DFT results

- bare, unpassivated (-111) surface of the monoclinic polymorph of HfO2, C atom (bonded to 3 H and N, and to Hf of the surface) of intact adsorbed HfCp(NMe2)3, areal coverage of 0.76 per square nanometer: r²SCAN on r²SCAN+rVV10 geometries Bader charge on C in the ground state 0.29 e, Q_Bader of C (final state, incl. core-hole charge) -0.79 e, gain in QTAIM electron population of the adsorbate due to the core hole (exaggerates the charge transfer) 0.17
- pristine C54 TiSi2(001), C atom (bonded to 2 H, C and Ga; one of 2 alike) of intact adsorbed GaEt3, areal coverage of 0.64 per square nanometer: r²SCAN on r²SCAN+rVV10 geometries (remark: the thin slab distorts; the surface is metastable, as it has a lower form; at best metastable, as a reacted form is lower) Bader charge on C in the ground state -0.33 e, Q_Bader of C (final state, incl. core-hole charge) -1.15 e, gain in QTAIM electron population of the adsorbate due to the core hole (exaggerates the charge transfer) 0.48, spread of the C 1s initial-state shifts across like atoms (highest minus lowest) 0.12 eV
- amorphous SiO2 with 4.1 Si-CH3 per nm², surface C atom (bonded to 3 H, and to C of the adsorbate; 0.1 Å above the adsorbate-free surface's top heavy atom) beside reacted hexafluoroacetylacetone (enol) (turned into C6H5F6O2 (with CH3 from the slab, on Si)), coverage 0.69 per nm²: r²SCAN on r²SCAN+rVV10 geometries (remark: one small patch, and a learned potential made the glass; other products may be lower) Bader charge on C in the ground state -0.08 e, Q_Bader of C (final state, incl. core-hole charge) -1.09 e
- OH-terminated amorphous Al2O3 (7.2 OH nm⁻²), C atom (in C6H19AlN3; bonded to 3 H and N; C-N 1.48 Å; one of 2 alike) of reacted Al(NMe2)3 (turned into C6H19AlN3 (with H from the slab, on Al and O)), areal coverage of 0.90 per square nanometer: r²SCAN on r²SCAN+rVV10 geometries (remark: one small patch, and a learned potential made the glass; the surface is metastable, as it has a lower form; other products may be lower) Bader charge on C in the ground state 0.32 e, Q_Bader of C (final state, incl. core-hole charge) -0.76 e, gain in QTAIM electron population of the adsorbate due to the core hole (exaggerates the charge transfer) 0.10, spread of the C 1s initial-state shifts across like atoms (highest minus lowest) 0.25 eV
- clean TiN(100) surface, C atom (bonded to O and Co, and to Ti of the surface) of intact adsorbed CoCp(CO)2, areal coverage of 0.86 per square nanometer: r²SCAN on r²SCAN+rVV10 geometries (remark: partly dissociated, with a bond stretched by over 18%) Bader charge on C in the ground state 0.76 e, Q_Bader of C (final state, incl. core-hole charge) 0.12 e, gain in QTAIM electron population of the adsorbate due to the core hole (exaggerates the charge transfer) 0.88
- bare, unpassivated (-111) surface of the monoclinic polymorph of ZrO2, C atom (in C3H9Si; bonded to 3 H and Si; one of 3 alike) of reacted SiMe3Cl (split into C3H9Si (on O) and Cl (on Zr)), areal coverage of 0.75 per square nanometer: r²SCAN on r²SCAN+rVV10 geometries (remark: other products may be lower) Bader charge on C in the ground state -0.70 e, Q_Bader of C (final state, incl. core-hole charge) -1.39 e, gain in QTAIM electron population of the adsorbate due to the core hole (exaggerates the charge transfer) 0.09, spread of the C 1s initial-state shifts across like atoms (highest minus lowest) 0.36 eV
- Si2N2O (Cmc21), C on N's site next to interstitial H, charge 0, atom: C with 1 H at 1.11 Å and 3 Si at 1.82 to 1.83 Å, part of the defect: DFT (r2SCAN) ground-state Bader charge of C -2.17 e
- bare β-Si3N4(0001), C atom (bonded to H, N and C, and to N of the surface; one of 2 alike) of intact adsorbed pyridine, coverage 0.67 per nm²: r²SCAN on r²SCAN+rVV10 geometries (remark: the surface is metastable, as it has a lower form) Bader charge on C in the ground state 0.63 e, Q_Bader of C (final state, incl. core-hole charge) -0.46 e, gain in QTAIM electron population of the adsorbate due to the core hole (exaggerates the charge transfer) 0.77, spread of the C 1s initial-state shifts across like atoms (highest minus lowest) 0.32 eV
- Ru(0001)-(2×2) with 0.25 ML of O in hcp sites, C atom (bonded to H and 2 C; one of 5 alike) of intact adsorbed aniline, areal coverage of 0.99 per square nanometer: r²SCAN on r²SCAN+rVV10 geometries Bader charge on C in the ground state 0.07 e, Q_Bader of C (final state, incl. core-hole charge) -1.25 e, gain in QTAIM electron population of the adsorbate due to the core hole (exaggerates the charge transfer) 0.59, spread of the C 1s initial-state shifts across like atoms (highest minus lowest) 0.16 eV
- O(2×1)/Mo(110) with threefold-hollow adsorption at θ_O = 0.5, C atom (bonded to H, 2 C and Mg; C-C 1.39 to 1.44 Å, C-Mg 2.40 Å) of intact adsorbed MgCp2, areal coverage of 0.89 per square nanometer: r²SCAN on r²SCAN+rVV10 geometries (remark: partly dissociated, with a bond stretched by over 18%) Bader charge on C in the ground state -0.21 e, Q_Bader of C (final state, incl. core-hole charge) -1.34 e, gain in QTAIM electron population of the adsorbate due to the core hole (exaggerates the charge transfer) 0.66
- clean Ir(111), C atom (in C6H18N3Sn; bonded to 3 H and N; one of 6 alike) of reacted Sn(NMe2)4 (split into C6H18N3Sn (on Ir) and C2H6N (on Ir)), areal coverage of 0.98 per square nanometer: r²SCAN on r²SCAN+rVV10 geometries (remark: other products may be lower) Bader charge on C in the ground state 0.32 e, Q_Bader of C (final state, incl. core-hole charge) -0.80 e, gain in QTAIM electron population of the adsorbate due to the core hole (exaggerates the charge transfer) 0.62, spread of the C 1s initial-state shifts across like atoms (highest minus lowest) 0.16 eV
- 4H-silicon carbide, pair made of phosphorus at the silicon position and fluorine at the carbon position, 4H polytype, charge 0, on the Si site with 4 C at 1.89 to 1.90 Å and the C site with 4 Si at 1.89 Å: DFT (r2SCAN) Bader partial charge q on one carbon atom lying 2.9 Å from the defect center -2.64 e, mean Bader charge on 2 C atoms at 3.0 Å from the defect centre -2.75 e, Bader partial charge q on one carbon atom lying 3.2 Å from the defect center -2.64 e, Bader partial charge q on one silicon atom lying 3.5 Å from the defect center 2.72 e, Bader partial charge q on one carbon atom lying 3.7 Å from the defect center -2.75 e, Bader partial charge q on one carbon atom lying 3.8 Å from the defect center -2.73 e